Calculated properties

crystal & space group & case & functional & VBM depth below vacuum [eV] \\
\hline
SnZn$_2$SiAs$_4$ (110) surface & I$\bar{4}$ & As-terminated, with ZnSi beneath, from the bulk band edges & HSE & 5.46 \\
sulvanite-type TaCu$_3$Te$_4$ (111) surface & - & terminated by 3 Cu, with 3 Te beneath, from the bulk band edges & HSE & 6.04 \\
ytterbium magnesium hydride (Yb$_4$Mg$_3$H$_{14}$) & P$\bar{6}$2m & (20$\bar{2}$1)-oriented surface, terminated by 3 H (out of 5 H), with H beneath, from the bulk band edges & r²SCAN & 2.73 \\
NiBF$_5$ (100) surface & C2/c & F-terminated, with NiBF$_3$ beneath, from the bulk band edges & HSE & 9.22 \\
C20H32CdN4O6S2 & P-1 & (101) surface, ending in O (out of OH2S) over H, H (out of CH3), CH2 (out of CH3), H2S (out of OH2S) and N, from the bulk band edges & HSE & 6.86 \\
lanthanum tungsten oxide (La$_6$WO$_{12}$) & R$\bar{3}$ & (11$\bar{2}$0)-oriented surface, La-terminated, with O beneath, from the bulk band edges & r²SCAN & 3.92 \\
silver tin phosphide (Ag$_3$SnP$_7$) & P2$_1$/m & (010)-oriented surface, AgSnP-terminated, with Ag beneath, from the bulk band edges & r²SCAN & 4.52 \\
Cs3SbS4·H2O & P21/c & (001) surface, ending in Cs over S, from the bulk band edges & HSE & 5.06 \\